Calculated properties

With WC, we obtain for Mg₄CdHgZn₂Se₈ (Pm) (remark: doubtful: it includes the strain energy of another functional's geometry) an energy of mixing from Mg2HgZnSe4 and Mg2CdZnSe4 in the R3m structure of -0.071 meV/atom.